Computed values

Formula & Symmetry & Functional & Remark & Formation energy [eV per atom] \\
\hline
In2Ga2AlN5 (indium gallium aluminum nitride) & I-4m2, tetragonal & r2SCAN meta-GGA & - & -0.6 \\
Cu2SnGeO6 & Pmm2, orthorhombic & MS0 & not the ground state; doubtful: it includes the strain energy of another functional's geometry & -1.3 \\
GaAl2B2As5 & Imm2, orthorhombic & BEEF-vdW & doubtful: it includes the strain energy of another functional's geometry & -0.1 \\
Cs2Pb2I4ClBr & Amm2, orthorhombic & r2SCAN+SOC & - & -1.4 \\
CaPbO2S & P4mm, tetragonal & LAK & - & -1.7 \\
MnFe2Pt3 & P2/m & optB88-vdW & not the ground state; doubtful: it includes the strain energy of another functional's geometry & -0.2 \\
intermetallic Co2AgAl & P3m1, trigonal & rMS-RPBEl & doubtful: it includes the strain energy of another functional's geometry & 0.1 \\
IrMnTe4 (iridium manganese telluride) & P2/m, monoclinic & DFT-LDA & doubtful: it includes the strain energy of another functional's geometry & -0.1 \\